Within MACE-MPA-0+D3(BJ) (machine-learned potential), InGa3Se2S2 (space group P3m1) is found to have a G_VRH of 22.64 GPa, a Young's modulus (Voigt–Reuss–Hill average) of 56.19 GPa, an elastic tensor component C11 of 85.41 GPa, an elastic tensor component C12 of 26.30 GPa, an elastic tensor component C13 of 10.46 GPa and an elastic tensor component C33 of 65.82 GPa.